Formula; Space group; Functional; ρ_calc [g/cm3]; E_compound − E_competing phases [meV atom⁻¹]; E_coh [eV per atom]
RbNpO3; Pm-3m; r2SCAN meta-GGA; 7.69; 53; 5.68